First-principles data

Na2W2O7 (disodium ditungstate) (Cmce)
functional: hybrid DFT (HSE06)
calculated bandgap: 5.44 eV

Cd5(BO3)3F (Cm)
functional: hybrid DFT (HSE06)
calculated direct band gap: 3.46 eV

stannite CuZn2GaS4
functional: DFT (r2SCAN)
clamped-ion permittivity ε∞ computed with the r2SCAN functional: 6.30

HgAs2O6 (P-31m)
functional: DFT (r2SCAN)
ΔHf: -1.13 eV/atom

TlAuSe (P4/nmm)
functional: r²SCAN+rVV10
atomic volume: 24.3 Å3/atom

Rh3H8 (I4/mmm)
functional: DFT (r2SCAN)
r2SCAN product λ⟨ω²⟩ of EPC constant and mean square phonon frequency: 2544 meV²
logarithmic average phonon frequency ω_log: 53.1 meV

SrMgCdP2 (P3m1)
functional: r²SCAN+rVV10
theoretical density: 4.08 g/cm^3
formation energy with respect to competing phases: -7 meV/atom
cohesive energy (E_coh): 3.40 eV/atom

YIrB2 (Pnma)
functional: DFT (r2SCAN)
rms Fermi velocity: 2.59 10⁵ m/s

SnClF (Pnma)
functional: r²SCAN+rVV10
ΔHf: -1.83 eV/atom

BaIrTlH6 (F-43m)
functional: DFT (r2SCAN)
theoretical density: 6.85 g/cm^3
formation energy with respect to competing phases: 24 meV/atom
cohesive energy (E_coh): 3.24 eV/atom

CaMgNH (P3m1)
functional: hybrid DFT (HSE06)
calculated direct band gap: 3.52 eV

Ca2GaAlSi2 (Imm2)
functional: PBEsol, harmonic
PBEsol frequency of the lowest zone-center optical mode (imaginary given as negative): 72 cm⁻¹
GGA-PBEsol frequency of the top Gamma-point phonon excluding the LO shift: 422 cm⁻¹
PBEsol-calculated frequency of the lowest-lying cell-doubling phonon (negative for an unstable mode): 34 cm⁻¹
GGA-PBEsol frequency of the leading phonon instability (negative, 0 if absent): 0 cm⁻¹
PBEsol highest phonon frequency ω_max: 431 cm⁻¹
PBEsol mean phonon frequency ⟨ω⟩: 202 cm⁻¹

Ca2AuIn (P4/mmm)
functional: r²SCAN, from the optical spectrum
Drude plasma frequency: 5.64 eV

Na2Ca2NCl3 (P-3m1)
functional: DFT (r2SCAN)
theoretical density: 2.54 g/cm^3
formation energy with respect to competing phases: 25 meV/atom
cohesive energy (E_coh): 3.81 eV/atom

Pb2CdO2Cl2 (C2/m)
functional: r²SCAN+rVV10
electron effective mass: 0.53 m₀

AlIBr4 (C2/c)
functional: rev-vdW-DF2
theoretical density: 4.02 g/cm^3
formation energy with respect to competing phases: 34 meV/atom

Rb2HgS2 (I4/mmm)
functional: r²SCAN+rVV10
min. optical phonon freq. (Γ point): 19 cm⁻¹
highest optical phonon frequency for q → 0 including the nonanalytic term: 408 cm⁻¹

BiTh2N2 (I4/mmm)
functional: DFT (r2SCAN)
calculated bandgap: 0.00 eV

HfMoZn (Imma)
functional: DFT (r2SCAN)
theoretical density: 11.04 g/cm^3
formation energy with respect to competing phases: 85 meV/atom
cohesive energy (E_coh): 4.63 eV/atom
total DOS at the Fermi energy: 0.66 per eV per atom

HoLu3 (Pm-3m)
functional: DFT (r2SCAN)
theoretical density: 9.61 g/cm^3
total DOS at the Fermi energy: 1.59 per eV per atom

PbHgS2 (R-3m)
functional: DFT (r2SCAN)
atomic volume: 23.7 Å3/atom

Mo3Te2S4 (Cmcm)
functional: r²SCAN+rVV10
theoretical density: 5.95 g/cm^3
cohesive energy (E_coh): 4.68 eV/atom

RaBaZnN2 (P4/nmm)
functional: hybrid DFT (HSE06)
assured Nv*K* for holes (HSE06): 1.5
assured valence-band density of states effective mass at the HSE06 level: 0.99 m₀
min[E_CB2(k) − E_CB1(k)] for k near the CBM (HSE06, up to 5 eV): 0 eV
larger of the average electron and hole effective masses in HSE06: 0.94 m₀
HSE06 contrast between electron and hole directions: 32.2

Li2ZnGeO4 (Pmn21)
functional: r²SCAN+rVV10
atomic volume: 10.6 Å3/atom

RbTl3Br3Cl (Pm-3m)
functional: DFT (r2SCAN)
magnetic moment per atom: 0.00 Bohr magnetons per atom

La8Pt3Au3 (R32)
functional: DFT (r2SCAN)
theoretical density: 9.31 g/cm^3
formation energy with respect to competing phases: 27 meV/atom
cohesive energy (E_coh): 5.13 eV/atom
total DOS at the Fermi energy: 1.01 per eV per atom

Ba2PtO (I4/mcm)
functional: PET-MAD, harmonic (on a structure that the potential relaxed and DFT didn't)
lowest zone-center optical phonon frequency (MLIP, imaginary shown as negative): -48 cm⁻¹
ω_max(Γ) (MLIP, no LO-TO splitting): 419 cm⁻¹
lowest phonon frequency at cell-doubling wavevectors from a machine-learning potential (negative if imaginary): -46 cm⁻¹
most negative phonon frequency (MLIP, 0 if no imaginary modes): -50 cm⁻¹
maximum phonon frequency (machine-learning potential): 420 cm⁻¹

TeO2 (tellurium(IV) oxide) (P3121)
functional: r²SCAN+rVV10
magnetic moment per atom: 0.00 Bohr magnetons per atom

Al(SeH)Se (Pma2)
functional: hybrid DFT (HSE06)
calculated direct band gap: 3.90 eV

Sr2RhSbO6 (R-3)
functional: DFT (r2SCAN)
ΔHf: -2.13 eV/atom

ScAlO3 (scandium orthoaluminate) (P63/mmc)
functional: DFT (r2SCAN)
theoretical density: 3.85 g/cm^3
formation energy with respect to competing phases: 23 meV/atom
cohesive energy (E_coh): 6.79 eV/atom
lab value: ScAlO3 (perovskite, Pnma): density = 4.28 g/cm³

CaNi2Al3 (P6/mmm)
functional: DFT (PBEsol)
magnetic moment per atom: 0.00 Bohr magnetons per atom